Relaxed structures from a DFT study of a free-standing (001) film of 6 cation layers cut from antipolar orthorhombic (Pbca) Hf0.5Zr0.5O2; indexed on a 10.0 × 5.2 × 5.1 Å cell, Hf and Zr in alternate planes, bare, doped with 1 Sr for Hf and 1 O vacancy per 53 Å² cell

They can include metastable forms, forms that only their symmetry keeps from distorting, and reference structures, such as a clean host or a free molecule. Many lattices were held, and may come from another functional. Learned potentials proposed many of the starting structures, and made any amorphous part.

A film (11 Hf, 47 O, 1 Sr and 12 Zr atoms), relaxed in r2SCAN+rVV10:
71
Lattice="5.238 0 0 0 10.0239 0 0 0 28.9" pbc="T T F"
O 4.184 0.009 6.979
O 1.516 5.053 7.011
O 1.795 1.928 7.638
O 4.426 3.095 7.725
Zr 2.562 3.678 8.128
Hf 5.207 1.328 8.156
Zr 2.99 9.012 8.175
Hf 0.375 6.053 8.266
O 4.55 7.849 8.698
O 1.916 7.193 8.816
O 1.296 9.827 9.239
O 3.92 5.26 9.317
O 3.829 0.267 9.474
O 1.224 4.758 9.532
O 0.533 2.072 10.157
O 3.131 2.929 10.172
Zr 5.094 8.819 10.619
Hf 2.34 1.151 10.697
Zr 4.936 3.832 10.706
Hf 2.455 6.151 10.671
O 3.274 7.913 11.238
O 0.665 7.088 11.323
O 3.96 0.213 11.901
O 1.232 9.778 11.876
O 1.337 4.782 11.999
O 3.848 5.267 11.977
O 1.933 2.058 12.621
O 4.539 2.918 12.614
Zr 2.787 8.814 13.147
Hf 0.122 1.138 13.18
Hf 0.185 6.106 13.244
Zr 2.759 3.84 13.26
O 4.573 7.887 13.755
O 1.939 7.079 13.881
O 3.844 0.192 14.406
O 1.322 9.782 14.383
O 1.227 4.759 14.574
O 3.961 5.236 14.563
O 0.594 2.086 15.058
O 3.275 2.883 15.113
Hf 2.394 1.133 15.625
Zr 5.077 8.791 15.643
Zr 5.002 3.806 15.837
Hf 2.38 6.143 15.823
O 0.562 7.035 16.342
O 3.254 7.931 16.297
O 4.037 0.248 16.933
O 1.286 9.798 16.909
O 1.285 4.741 17.138
O 3.773 5.206 17.16
O 1.92 2.158 17.359
O 4.505 2.887 17.88
Zr 2.874 8.995 18.133
Hf 0.307 1.16 18.24
Hf 0.092 5.99 18.404
Zr 2.607 3.744 18.459
O 1.822 7.216 18.603
O 4.312 7.687 19.031
O 1.376 9.694 19.406
O 4.021 0.359 19.535
O 1.401 4.963 19.7
O 1.427 2.228 19.773
O 3.952 5.106 19.819
Zr 2.641 6.692 20.333
Zr 5.221 8.848 20.838
Hf 2.476 0.86 20.942
O 0.872 7.105 21.247
Sr 0.081 3.536 21.297
O 3.272 8.533 21.297
O 3.31 2.378 21.746
O 0.823 0.256 21.921

A film (11 Hf, 47 O, 1 Sr and 12 Zr atoms), relaxed in r2SCAN+rVV10:
71
Lattice="5.238 0 0 0 10.0239 0 0 0 29.1" pbc="T T F"
O 1.55 4.933 7.025
O 4.238 9.927 7.036
O 1.846 1.812 7.69
O 4.475 2.975 7.79
Hf 0.022 1.214 8.213
Zr 2.604 3.575 8.159
Zr 3.041 8.905 8.231
Hf 0.418 5.954 8.279
O 1.98 7.086 8.796
O 4.601 7.753 8.751
O 3.956 5.15 9.308
O 1.349 9.716 9.319
O 3.878 0.168 9.541
O 1.266 4.654 9.533
O 0.58 1.956 10.219
O 3.169 2.822 10.238
Zr 4.988 3.728 10.719
Hf 2.509 6.073 10.667
Zr 5.129 8.745 10.685
Hf 2.383 1.04 10.764
O 0.68 6.971 11.26
O 3.305 7.837 11.279
O 3.895 5.157 11.939
O 4.003 0.136 11.995
O 1.381 4.682 11.964
O 1.272 9.674 11.974
O 1.971 1.944 12.692
O 4.6 2.822 12.698
Zr 2.777 3.746 13.242
Hf 0.201 6.066 13.176
Zr 2.861 8.737 13.249
Hf 0.178 1.04 13.268
O 2.012 6.958 13.719
O 4.657 7.85 13.781
O 3.906 0.167 14.528
O 1.252 4.713 14.486
O 3.982 5.147 14.457
O 1.367 9.689 14.531
O 0.669 2.008 15.217
O 3.231 2.811 15.196
Hf 2.466 6.135 15.649
Hf 2.441 1 15.711
Zr 5.045 3.782 15.753
Zr 5.005 8.802 15.882
O 3.189 7.96 16.093
O 0.669 7.048 16.226
O 1.413 4.771 17.019
O 3.932 5.314 16.964
O 3.832 0.273 17.12
O 1.224 9.96 17.162
O 4.504 2.886 17.607
Hf 0.249 6.252 18.154
Hf 0.01 1.141 18.366
Zr 2.936 4.098 18.367
O 4.633 8.096 18.472
O 1.762 2.347 18.57
Zr 2.79 8.998 18.636
O 1.921 7.196 18.775
O 4.076 5.538 19.508
O 1.383 4.869 19.617
O 1.297 0.164 19.783
O 3.906 0.482 19.756
O 3.777 3.133 20.156
Zr 2.326 1.821 20.455
Hf 2.507 6.318 20.781
O 2.915 8.253 20.87
Sr 0.021 8.637 21.063
Zr 5.108 4.47 21.154
O 0.991 2.757 21.58
O 0.707 6.347 21.616
O 3.509 5.19 22.075

A film (11 Hf, 47 O, 1 Sr and 12 Zr atoms), relaxed in r2SCAN+rVV10:
71
Lattice="5.238 0 0 0 10.0239 0 0 0 29" pbc="T T F"
O 1.546 4.993 6.98
O 4.231 9.979 6.986
O 1.84 1.871 7.636
O 4.466 3.033 7.729
Zr 2.6 3.633 8.112
Hf 0.015 1.274 8.158
Hf 0.413 6.011 8.233
Zr 3.033 8.965 8.184
O 4.591 7.81 8.712
O 1.97 7.147 8.758
O 3.953 5.209 9.263
O 1.34 9.776 9.269
O 3.87 0.23 9.489
O 1.261 4.718 9.492
O 0.575 2.021 10.153
O 3.167 2.884 10.184
Hf 2.508 6.135 10.624
Zr 5.116 8.802 10.636
Hf 2.372 1.107 10.711
Zr 4.986 3.787 10.676
O 0.687 7.046 11.246
O 3.304 7.893 11.245
O 3.993 0.192 11.944
O 1.385 4.753 11.925
O 3.897 5.221 11.897
O 1.26 9.735 11.926
O 1.957 2.013 12.62
O 4.598 2.879 12.64
Hf 0.214 6.119 13.146
Hf 0.169 1.091 13.235
Zr 2.786 3.796 13.19
Zr 2.828 8.834 13.202
O 1.993 7.05 13.746
O 4.621 7.89 13.782
O 1.265 4.757 14.444
O 3.994 5.21 14.417
O 3.872 0.214 14.485
O 1.365 9.761 14.493
O 0.655 2.047 15.122
O 3.251 2.874 15.135
Hf 2.476 6.148 15.642
Zr 5.062 3.814 15.695
Hf 2.42 1.13 15.759
Zr 5.027 8.784 15.75
O 0.665 7.025 16.246
O 3.199 7.943 16.227
O 3.901 5.222 16.943
O 3.959 0.26 17.009
O 1.415 4.768 16.984
O 1.224 9.79 17.068
O 4.649 2.896 17.591
O 1.968 2.085 17.728
Hf 0.243 6.053 18.125
Hf 0.137 1.127 18.255
Zr 2.885 3.834 18.307
Zr 2.797 9.038 18.382
O 4.543 7.899 18.466
O 1.706 7.355 18.961
O 4.003 5.482 19.439
O 4.095 0.204 19.579
O 1.336 4.81 19.624
O 1.377 9.993 19.7
O 3.607 2.991 20.022
Zr 0.076 8.423 20.271
Hf 2.579 6.312 20.791
Zr 4.964 4.145 20.98
O 3.447 8.115 20.976
Sr 2.642 1.33 21.32
O 0.77 6.924 21.423
O 0.581 2.559 21.657
O 3.506 5.074 22.02

A film (11 Hf, 47 O, 1 Sr and 12 Zr atoms), relaxed in r2SCAN+rVV10:
71
Lattice="5.238 0 0 0 10.0239 0 0 0 29.2" pbc="T T F"
O 1.588 4.966 6.999
O 4.263 9.931 6.988
O 1.87 1.832 7.631
O 4.497 2.996 7.689
Zr 2.642 3.587 8.111
Hf 0.044 1.241 8.151
Zr 3.067 8.92 8.187
Hf 0.457 5.967 8.261
O 4.625 7.761 8.73
O 2.003 7.106 8.807
O 4.002 5.165 9.299
O 1.376 9.734 9.257
O 3.91 0.176 9.49
O 1.306 4.671 9.517
O 0.608 1.983 10.137
O 3.217 2.832 10.143
Zr 5.158 8.75 10.637
Hf 2.407 1.071 10.692
Zr 5.022 3.746 10.699
Hf 2.547 6.071 10.661
O 0.747 7.018 11.311
O 3.367 7.815 11.299
O 4.023 0.131 11.94
O 3.938 5.173 11.948
O 1.307 9.684 11.912
O 1.435 4.719 11.972
O 1.992 1.984 12.566
O 4.606 2.815 12.594
Hf 0.21 1.043 13.193
Zr 2.839 3.731 13.244
Hf 0.246 6.094 13.193
Zr 2.878 8.793 13.212
O 1.996 7.058 13.923
O 4.633 7.837 13.876
O 3.885 0.161 14.518
O 1.318 4.72 14.473
O 4.073 5.18 14.492
O 1.405 9.729 14.491
O 0.678 2.064 14.924
O 3.325 2.819 15.171
Zr 5.173 3.745 15.72
Hf 2.482 6.094 15.739
Hf 2.359 1.126 15.814
Zr 5.076 8.915 15.826
O 3.764 7.466 16.6
O 1.08 7.392 16.665
O 1.173 4.98 16.922
O 3.762 4.853 17.023
O 1.084 10.002 17.001
O 3.844 0.341 17.098
O 1.331 2.507 17.358
Hf 5.036 6.224 18.038
Sr 2.557 8.646 18.438
Zr 0.038 1.184 18.467
Zr 2.339 4.032 18.523
O 4.019 2.782 19.002
O 1.011 5.333 19.352
O 4.778 7.754 19.377
O 1.572 0.436 19.541
O 3.661 5.395 19.533
O 4.31 0.326 20.099
O 1.55 3.022 20.204
Zr 5.002 4.082 20.716
O 2.03 7.866 20.772
Hf 2.866 1.563 20.883
Hf 3.81 7.029 21.072
Zr 0.704 9.341 21.208
O 4.16 2.699 21.795
O 4.699 5.506 21.97
O 1.818 0.582 22.194
O 4.585 8.384 22.212

A film (11 Hf, 47 O, 1 Sr and 12 Zr atoms), relaxed in r2SCAN+rVV10:
71
Lattice="5.238 0 0 0 10.0239 0 0 0 29.4" pbc="T T F"
O 4.222 0.059 6.975
O 1.543 5.102 6.982
O 1.831 1.979 7.625
O 4.458 3.14 7.708
Hf 0.006 1.381 8.146
Zr 2.596 3.736 8.105
Hf 0.407 6.112 8.237
Zr 3.027 9.065 8.171
O 4.585 7.909 8.701
O 1.961 7.247 8.768
O 1.333 9.88 9.246
O 3.95 5.31 9.274
O 3.864 0.326 9.478
O 1.255 4.816 9.497
O 0.568 2.126 10.14
O 3.164 2.984 10.165
Hf 2.497 6.225 10.627
Zr 5.117 8.901 10.625
Hf 2.367 1.207 10.695
Zr 4.975 3.885 10.68
O 3.302 7.981 11.243
O 0.689 7.147 11.258
O 3.991 0.291 11.931
O 1.374 4.855 11.945
O 3.881 5.322 11.918
O 1.263 9.838 11.892
O 1.946 2.126 12.601
O 4.58 2.982 12.622
Hf 0.17 1.198 13.216
Zr 2.777 3.894 13.211
Hf 0.197 6.206 13.156
Zr 2.832 8.907 13.178
O 1.953 7.159 13.829
O 4.626 7.977 13.758
O 1.387 9.868 14.42
O 3.898 0.286 14.467
O 1.224 4.859 14.49
O 3.976 5.316 14.472
O 0.603 2.15 15.122
O 3.236 2.968 15.098
Hf 2.449 1.179 15.732
Zr 5.004 3.905 15.735
Hf 2.418 6.214 15.706
Zr 5.031 8.921 15.731
O 3.368 7.903 16.208
O 0.801 7.252 16.572
O 1.185 9.948 16.91
O 3.926 0.317 17.06
O 1.271 4.802 17.052
O 3.821 5.381 17.054
O 1.925 2.262 17.473
O 4.444 3.033 17.692
Zr 0.207 1.331 18.031
Hf 0.122 6.16 18.279
Zr 2.702 3.972 18.36
Sr 2.499 8.652 18.419
O 5.005 7.957 19.102
O 1.963 6.004 19.196
O 0.929 0.399 19.65
O 4.336 4.961 19.681
O 1.668 3.17 19.99
O 3.682 0.583 20.651
Zr 4.883 9.03 20.916
Hf 2.899 5.895 21.102
Hf 1.866 1.246 21.226
Zr 0.227 4.042 21.487
O 3.541 7.685 21.488
O 1.101 5.732 21.86
O 1.102 9.631 22.053
O 3.666 4.416 22.156
O 0.902 2.466 22.425

A film (11 Hf, 47 O, 1 Sr and 12 Zr atoms), relaxed in r2SCAN+rVV10:
71
Lattice="5.238 0 0 0 10.0239 0 0 0 29.2" pbc="T T F"
O 4.38 0.018 6.999
O 1.714 5.076 7.029
O 1.987 1.943 7.651
O 4.62 3.108 7.714
Zr 2.764 3.692 8.137
Hf 0.162 1.347 8.17
Zr 3.188 9.021 8.194
Hf 0.574 6.067 8.29
O 4.744 7.86 8.729
O 2.111 7.208 8.851
O 4.118 5.272 9.337
O 1.494 9.84 9.258
O 4.028 0.275 9.494
O 1.42 4.77 9.554
O 0.724 2.086 10.167
O 3.335 2.935 10.158
Zr 0.055 8.844 10.641
Hf 2.535 1.17 10.706
Zr 5.126 3.847 10.729
Hf 2.652 6.159 10.697
O 3.488 7.91 11.292
O 0.872 7.121 11.367
O 4.154 0.221 11.926
O 1.432 9.794 11.902
O 1.533 4.806 12.025
O 4.042 5.278 11.995
O 2.124 2.089 12.59
O 4.705 2.931 12.617
Hf 0.323 1.179 13.18
Zr 2.98 8.829 13.174
Zr 2.938 3.857 13.304
Hf 0.379 6.152 13.265
O 4.751 7.92 13.883
O 2.11 7.143 13.964
O 1.521 9.803 14.433
O 4.007 0.25 14.455
O 1.431 4.817 14.582
O 4.158 5.294 14.56
O 0.813 2.161 14.949
O 3.423 2.871 15.182
Hf 2.505 1.162 15.634
Zr 5.209 8.927 15.74
Zr 5.22 3.855 15.881
Hf 2.628 6.109 15.885
O 3.896 7.608 16.594
O 1.352 7.693 16.675
O 3.87 0.103 16.973
O 1.201 0.23 16.989
O 3.714 4.782 17.089
O 1.261 5.109 17.072
O 0.622 2.752 17.514
Zr 2.546 8.818 18.037
Hf 5.087 1.126 18.477
Zr 2.244 3.861 18.495
Sr 5.163 6.393 18.536
O 3.247 2.112 18.585
O 2.824 7.159 19.084
O 1.073 9.544 19.374
O 3.724 4.765 19.702
O 3.781 9.821 19.693
O 0.76 2.119 20.044
O 1.221 4.709 20.095
Hf 2.276 0.957 20.689
Hf 2.632 6.301 20.954
O 0.761 7.117 20.962
Zr 4.702 3.819 21.113
Zr 5.125 8.83 21.165
O 3.532 2.229 21.482
O 3.44 7.961 21.732
O 1.137 0.085 22.03
O 3.745 5.1 22.201

A film (11 Hf, 47 O, 1 Sr and 12 Zr atoms), relaxed in r2SCAN+rVV10:
71
Lattice="5.238 0 0 0 10.0239 0 0 0 29.2" pbc="T T F"
O 1.562 4.992 6.995
O 4.243 9.97 6.977
O 1.849 1.866 7.631
O 4.476 3.031 7.715
Zr 2.614 3.621 8.115
Hf 0.023 1.27 8.151
Zr 3.048 8.951 8.173
Hf 0.426 5.998 8.251
O 4.604 7.794 8.703
O 1.975 7.136 8.792
O 3.969 5.199 9.291
O 1.354 9.768 9.25
O 3.883 0.211 9.475
O 1.275 4.703 9.512
O 0.586 2.014 10.147
O 3.181 2.87 10.168
Hf 2.509 6.105 10.648
Zr 5.151 8.784 10.624
Hf 2.39 1.091 10.698
Zr 4.988 3.774 10.692
O 0.715 7.04 11.29
O 3.334 7.86 11.252
O 4.027 0.171 11.909
O 3.896 5.211 11.939
O 1.29 9.724 11.901
O 1.379 4.736 11.963
O 1.968 2.006 12.603
O 4.591 2.867 12.621
Hf 0.183 1.101 13.199
Zr 2.78 3.787 13.227
Hf 0.22 6.085 13.197
Zr 2.867 8.756 13.164
O 1.988 7.037 13.833
O 4.645 7.85 13.81
O 3.898 0.175 14.403
O 1.389 9.731 14.434
O 1.251 4.758 14.529
O 3.988 5.175 14.494
O 0.657 2.049 15.14
O 3.23 2.82 15.071
Hf 2.458 1.02 15.643
Hf 2.467 6.08 15.729
Zr 4.98 3.76 15.799
Zr 5.082 8.876 15.776
O 3.364 7.835 16.237
O 0.864 7.201 16.559
O 3.844 0.148 16.887
O 1.269 9.917 17.035
O 1.396 4.738 17.122
O 3.918 5.384 17.079
O 4.236 2.946 17.501
Zr 2.677 8.778 18.114
Hf 0.243 6.152 18.299
Zr 2.879 3.993 18.544
Sr 4.995 1.104 18.673
O 4.53 7.975 18.779
O 1.713 2.366 18.934
O 1.664 7.443 19.315
O 3.046 0.043 19.581
O 3.996 5.456 19.647
O 1.321 4.956 19.75
O 3.83 2.868 20.325
Hf 2.188 1.61 20.673
Zr 5.22 8.312 20.751
O 0.689 0.135 20.866
Hf 2.554 6.288 21.073
Zr 5.061 4.288 21.222
O 3.456 7.983 21.501
O 0.687 6.61 21.703
O 1.114 2.891 21.776
O 3.526 5.018 22.223

A film (11 Hf, 47 O, 1 Sr and 12 Zr atoms), relaxed in r2SCAN+rVV10:
71
Lattice="5.238 0 0 0 10.0239 0 0 0 29.3" pbc="T T F"
O 1.094 1.993 7.017
O 0.924 5.09 7.095
O 3.808 9.949 7.131
Zr 1.871 3.507 7.965
Hf 4.904 1.265 8.144
O 3.726 2.838 8.088
Zr 2.839 8.987 8.521
Hf 0.291 6.195 8.575
O 2 7.188 8.962
O 4.561 7.979 8.999
O 1.157 9.947 9.413
O 0.911 2.434 9.611
O 1.366 4.846 9.65
O 4.059 5.266 9.635
O 3.717 0.354 9.745
Hf 2.194 1.322 10.835
Hf 2.584 6.123 10.909
Zr 5.101 8.892 10.886
Zr 5.163 3.936 10.956
O 3.471 2.774 11.2
O 0.789 7.247 11.472
O 3.361 7.919 11.518
O 1.363 4.948 12.126
O 1.431 9.884 12.14
O 4.084 0.221 12.25
O 4.041 5.259 12.182
O 0.855 2.354 12.262
Zr 2.901 8.819 13.434
Sr 2.707 3.589 13.503
Zr 0.233 6.167 13.473
Hf 0.249 0.918 13.568
O 2.08 7.116 14.092
O 4.714 7.996 14.074
O 1.444 9.759 14.737
O 3.905 0.261 14.782
O 1.232 4.9 14.837
O 4.049 5.273 14.814
O 0.888 2.184 15.146
O 3.495 2.793 15.675
Hf 2.54 6.125 15.98
Hf 2.48 1.127 16.119
Zr 5.117 3.91 16.088
Zr 5.132 8.803 16.074
O 3.337 7.932 16.616
O 0.754 7.093 16.668
O 3.96 5.256 17.337
O 1.291 9.816 17.299
O 4.041 0.249 17.351
O 1.466 4.779 17.353
O 1.978 2.081 17.974
O 4.676 2.94 18.101
Zr 2.837 3.822 18.62
Hf 0.342 6.15 18.568
Zr 2.953 8.824 18.579
Hf 0.181 1.154 18.661
O 2.125 7.081 19.141
O 4.765 7.928 19.083
O 4.072 5.28 19.784
O 1.443 9.765 19.758
O 3.98 0.214 19.998
O 1.372 4.787 20
O 0.733 2.146 20.53
O 3.341 2.815 20.548
Hf 2.293 1.015 21.04
Zr 4.909 3.967 21.068
Hf 2.698 6.305 21.125
Zr 0.107 8.655 21.153
O 0.867 6.899 21.634
O 3.49 8.061 21.567
O 3.72 4.974 22.282
O 1.164 10.007 22.283

A film (11 Hf, 47 O, 1 Sr and 12 Zr atoms), relaxed in r2SCAN+rVV10:
71
Lattice="5.238 0 0 0 10.0239 0 0 0 29.3" pbc="T T F"
O 4.12 0.062 7.004
O 1.441 5.099 7.012
O 1.725 1.969 7.647
O 4.362 3.133 7.733
Zr 2.496 3.725 8.124
Hf 5.143 1.375 8.18
Zr 2.929 9.053 8.191
Hf 0.311 6.098 8.28
O 4.492 7.897 8.699
O 1.868 7.235 8.81
O 3.847 5.294 9.31
O 1.244 9.867 9.27
O 3.77 0.296 9.515
O 1.16 4.782 9.523
O 0.48 2.1 10.18
O 3.076 2.949 10.17
Zr 5.048 8.861 10.619
Hf 2.281 1.194 10.727
Zr 4.87 3.864 10.71
Hf 2.387 6.193 10.671
O 0.547 7.091 11.229
O 3.228 7.947 11.284
O 1.174 9.807 11.923
O 3.93 0.242 11.977
O 1.276 4.807 11.966
O 3.767 5.281 11.954
O 1.882 2.085 12.648
O 4.49 2.926 12.638
Hf 0.104 1.211 13.222
Hf 0.112 6.093 13.208
Zr 2.746 8.881 13.161
Zr 2.686 3.892 13.314
O 1.7 7.257 13.667
O 4.345 7.816 14.11
O 3.797 0.274 14.546
O 1.174 4.764 14.485
O 4.005 5.125 14.469
O 1.324 9.816 14.482
O 0.541 2.04 15.191
O 3.159 2.9 15.234
Zr 4.999 9.081 15.705
Hf 2.329 1.194 15.849
Zr 4.996 3.846 15.826
Sr 2.516 6.418 15.799
O 4.396 7.645 17.033
O 1.17 9.795 17.02
O 3.817 0.152 17.129
O 1.165 4.787 17.114
O 3.862 5.076 17.182
O 1.866 2.082 17.746
O 4.45 2.768 17.836
O 1.751 7.247 18.112
Hf 0.045 6.086 18.343
Hf 0.131 1.111 18.393
Zr 2.633 3.895 18.379
Zr 3.02 8.702 18.448
O 1.486 9.699 19.527
O 1.15 4.807 19.655
O 3.857 5.203 19.654
O 4.358 7.594 19.695
O 4.052 0.127 19.839
O 0.676 2.048 20.236
O 3.22 2.87 20.383
Hf 2.397 1.067 20.699
Zr 4.956 3.842 20.749
O 1.564 7.192 21.242
Zr 0.394 8.77 21.222
Hf 3.415 6.546 21.295
O 1.539 0.117 22.157
O 4.318 4.992 22.203
O 4.181 8.039 22.296

A film (11 Hf, 47 O, 1 Sr and 12 Zr atoms), relaxed in r2SCAN+rVV10:
71
Lattice="5.238 0 0 0 10.0239 0 0 0 29.2" pbc="T T F"
O 1.039 2.062 6.99
O 0.879 5.17 7.027
O 3.735 0.012 7.122
Zr 1.815 3.591 7.916
O 3.676 2.936 8.02
Hf 4.838 1.359 8.118
Hf 0.226 6.287 8.495
Zr 2.8 9.07 8.527
O 1.94 7.268 8.909
O 4.523 8.074 8.99
O 1.112 0.008 9.419
O 3.993 5.358 9.548
O 0.844 2.517 9.579
O 1.29 4.94 9.573
O 3.671 0.457 9.745
Hf 2.118 1.393 10.826
Hf 2.527 6.219 10.818
Zr 5.093 4.007 10.876
Zr 5.056 9.022 10.908
O 3.369 2.893 11.099
O 3.301 8.03 11.446
O 0.767 7.372 11.479
O 1.316 5.037 12.02
O 3.982 5.366 12.098
O 1.324 10.018 12.134
O 3.981 0.363 12.292
O 0.709 2.476 12.257
Zr 2.776 8.865 13.338
Sr 2.657 3.651 13.375
Zr 0.188 6.193 13.39
Hf 0.05 1.166 13.69
O 4.641 7.932 13.993
O 2.019 7.19 14.126
O 4.004 5.198 14.747
O 1.308 9.881 14.666
O 1.212 4.948 14.758
O 3.822 10.02 14.781
O 3.996 2.421 14.985
O 1.251 2.334 15.133
Zr 5.156 3.881 15.94
Hf 2.552 6.112 15.92
Hf 2.554 1.066 16.009
Zr 5.166 8.733 15.95
O 0.773 7.039 16.641
O 3.397 7.846 16.614
O 1.392 9.765 17.183
O 4.137 0.172 17.263
O 1.508 4.709 17.271
O 3.994 5.165 17.254
O 4.655 2.815 17.827
O 2.064 2.051 17.854
Hf 0.263 1.105 18.528
Hf 0.394 6.104 18.494
Zr 3.025 8.773 18.498
Zr 2.886 3.787 18.558
O 2.18 7.03 19.081
O 4.82 7.863 19.06
O 4.135 5.218 19.708
O 1.5 9.719 19.656
O 4.048 0.185 19.898
O 1.426 4.753 19.938
O 0.812 2.133 20.367
O 3.431 2.779 20.454
Hf 2.355 0.985 20.919
Zr 4.977 3.941 21.014
Hf 2.756 6.287 21.051
Zr 0.166 8.625 21.077
O 3.549 8.04 21.508
O 0.937 6.875 21.587
O 3.774 4.946 22.21
O 1.222 10.012 22.179

A film (11 Hf, 47 O, 1 Sr and 12 Zr atoms), relaxed in r2SCAN+rVV10:
71
Lattice="5.238 0 0 0 10.0239 0 0 0 29.7" pbc="T T F"
O 4.355 0.673 7.009
O 1.756 5.681 7.584
O 1.943 2.404 7.777
O 4.635 3.707 8.027
Zr 3.16 9.566 7.995
Hf 0.149 1.844 8.347
O 4.346 8.019 8.431
Zr 2.697 4.108 8.513
Hf 0.239 6.232 8.738
O 1.424 0.053 9.077
O 3.977 0.479 9.537
O 3.896 5.486 9.836
O 1.265 4.88 9.96
O 1.121 7.399 10.095
O 0.627 2.212 10.339
O 3.254 3.033 10.357
Zr 5.12 9.024 10.555
Hf 2.424 1.285 10.88
Zr 5.002 3.923 11.162
Hf 2.43 6.17 11.3
O 3.666 7.859 11.314
O 1.261 9.781 11.853
O 3.961 0.248 12.03
O 1.265 4.773 12.446
O 3.89 5.249 12.465
O 1.958 2.043 12.742
O 4.574 2.825 12.884
O 1.658 7.197 12.919
Zr 2.89 8.834 13.2
Hf 0.218 1.062 13.401
Zr 2.799 3.728 13.735
Hf 0.23 6.024 13.944
O 4.329 7.725 14.07
O 1.408 9.51 14.516
O 3.901 0.082 14.643
O 1.463 4.739 14.983
O 3.952 5.151 15.018
O 0.696 1.703 15.199
O 3.19 2.622 15.355
O 0.874 7.011 15.819
Hf 2.395 0.908 15.945
Zr 5.063 8.766 15.88
Sr 5.161 3.498 16.437
Zr 2.616 5.905 16.39
O 3.425 7.761 16.763
O 4.009 0.161 17.326
O 1.284 9.553 17.263
O 1.7 2.07 17.671
O 3.973 5.199 17.742
O 1.443 4.821 17.832
Zr 2.902 8.699 18.603
Hf 0.242 0.947 18.662
O 4.285 2.613 18.73
Zr 2.507 3.477 19.024
Hf 0.117 5.839 19.068
O 1.949 6.995 19.292
O 4.584 7.678 19.339
O 1.393 9.601 19.821
O 3.986 0.107 19.992
O 1.421 2.09 20.196
O 3.739 4.974 20.214
O 1.108 4.685 20.54
Zr 5.186 8.692 21.232
Hf 2.433 0.765 21.267
Hf 2.499 6.436 21.299
O 3.234 8.294 21.712
O 3.63 2.379 21.816
Zr 4.624 4.055 21.759
O 0.656 6.922 21.82
O 0.913 0.058 22.32
O 3.455 5.272 22.691
